## hydroxylated monoclinic ZrO2(-111), with 4.5 bridging OH per nm², surface O atom (bonded to 3 Zr, and to Hf of the adsorbate; 1.0 Å below the adsorbate-free surface's top heavy atom) beside the adsorbed product of the step O-Hf(NEtMe)3* + H2O → O-Hf(NEtMe)2(OH)* + HNEtMe (earlier: Hf(NEtMe)4 binds at O-H and loses NEtMe as HNEtMe), coverage 0.75 per nm²
r2SCAN+rVV10 results
remark: the product may have lower forms
distance from O to its nearest bonded Zr neighbour: 2.19 Å
longest O–Zr bond length: 2.34 Å
r(O_surf–Hf_ads): 2.18 Å